Computed values

## interstitially incorporated O close to where an amorphous Al2O3 film meets bixbyite-phase In2O3(001), a-Al2O3 side, 1.9 Å from interface 2, nearest neighbors 2 Al and 1 In (q = +2), 4 Al (q = -2)
HISS results
remark: one site in one model; the defect moves or rebonds away from this site; its depth differs with its charge; the same calculation in HSE06 missed its lab check
+1/0 thermodynamic transition level with respect to the VBM of bixbyite In2O3: 1.59 eV